Simulation summary

Formula  Theory  Free path beyond which half of the heat is carried at 300 K by the Boltzmann equation in r2SCAN [nm]  Share of the heat-carrying phonons' scattering that is by four-phonon collisions at 300 K by the Boltzmann equation in r2SCAN [%]  Lattice thermal conductivity in r2SCAN at 300 K in the best direction [W/(m K)]
beta-aluminium titanate  DFT (r2SCAN)  88.9  8.0  13.33